First-principles data

[PBEsol] ordered Sn0.2Ge0.8 (Cm, monoclinic), neutral Ge vacancy (site 8 of 8), 30-atom cell, Ge-rich: defect formation enthalpy ΔHf = 1.66 eV
[LDA] Sb4TeSe3Br4 (P3m1): hole conductivity effective mass (directional harmonic mean) = 0.491 m0, GH = 16.16 GPa, isotropic Young's modulus in the Voigt–Reuss–Hill (VRH) scheme = 41.02 GPa, single-crystal elastic constant C11 = 66.90 GPa, single-crystal elastic constant C12 = 21.05 GPa, single-crystal elastic constant C13 = 17.50 GPa
[HSE06] YLuSc2O6 (R3, rhombohedral), neutral Lu vacancy, 40-atom cell: calculated widest band gap in the vicinity of the Fermi level = 4.052 eV, calculated highest occupied to lowest unoccupied eigenvalue gap = 1.907 eV, total spin magnetic moment of the cell = 3 μ_B, largest local spin magnetic moment μ_spin = 0.742 μ_B
[LDA] AlSeI (C2/m), Te substituting for I, 1 in 12: total spin magnetic moment of the cell = 1 μ_B, largest local spin magnetic moment μ_spin = 0.759 μ_B
[r²SCAN] Zr2Ru3PdSi3 (Amm2, orthorhombic), (010) facet, 21.7 Å film: N(E) within ~0.2 eV of EF = 0.531 states/eV per atom
[MS-PBEl] Ti3Mo2Pt (Cmmm, orthorhombic), (010) facet, 6.6 Å film: E_vac − EF = 4.24 eV
[PBEsol] Rb2CdSnTe4 (I-42m, tetragonal), (100) facet, 8.8 Å film: surface energy per unit area = 0.19 J/m²
[PET-MAD-S 1.6 (machine-learned potential)] Hg2Al3GaSe4 (Cm): ΔHf = -0.60 eV atom⁻¹
[HSE06] HfTi5N5 (C2/m, monoclinic), Zr dopant on a Ti site (site 1 of 3), 6.67% Zr: N(E) within ~0.4 eV of EF = 0.357 states/eV per atom
[HSE06] KHSe3 (P-1), (100) surface, 12.6 Å film: IP = 5.26 eV
[r2SCAN+SOC] TaTi15Ru12Cu4 (Fmmm): N(E) within ~0.4 eV of EF = 0.546 states/eV per atom
[r2SCAN+D4] Mg2CdZnTe4 (Amm2, orthorhombic), Al dopant on a Cd site, 1 in 4 (remark: doubtful): energy of substitution = 1.22 eV
[LDA] ordered MnP0.5As0.5 (Pmn21, orthorhombic), (010) facet, 10.6 Å film: E_vac − EF = 4.69 eV
[r²SCAN] HfWSi (Pnma), neutral W vacancy, 24-atom cell: N(E) within ~0.4 eV of EF = 0.348 states/eV per atom
[r²SCAN] Ta5V5Si6 (Amm2, orthorhombic), neutral Ta vacancy (next to 5 Si, 6 Ta and 4 V), 32-atom cell, from the pure elements: defect formation enthalpy ΔHf = 2.92 eV
[r2SCAN+D3(BJ)] La2Pt3InSi4 (P-4m2, tetragonal), neutral Pt-on-Si antisite defect (site 2 of 3), 30-atom cell: N(E) within ~0.4 eV of EF = 0.315 states/eV per atom
[PET-MAD-S 1.6 (machine-learned potential)] Cu2HgGeSTe3 (Cm, monoclinic), (010) facet, 4.2 Å film: surface energy per unit area = 0.35 J/m²
[HSE12] In2SnO5 (Cmcm, orthorhombic), (001) facet, 5.2 Å film: calculated electronic band gap = 2.71 eV
[PBEsol] PbCdSnTe3 (Imm2), (100) surface, 6.6 Å film (remark: doubtful): N(E) within ~0.2 eV of EF = 0.349 states/eV per atom
[HSEsol] Ge3SSeTe (Cm, monoclinic), (010) facet, 9.9 Å film: IP = 5.04 eV
[HSE06] CsNa2CuO2 (I4/mmm), neutral Cu vacancy, 30-atom cell, from the pure elements (remark: doubtful: it includes the strain energy of another functional's geometry): defect formation enthalpy ΔHf = 2.33 eV
[SevenNet-l3i5 (machine-learned potential)] Zr4CO (Pnc2, orthorhombic), neutral interstitial Zr, 24-atom cell, from the pure elements: defect formation enthalpy ΔHf = 4.06 eV
[r2SCAN+SOC] BaMgCu2 (R-3m, rhombohedral), (11-20) facet, 4.5 Å film (remark: doubtful): E_vac − EF = 2.94 eV
[PBEsol] CaAg2SnS4 (I-42m, tetragonal): compression modulus = 53 GPa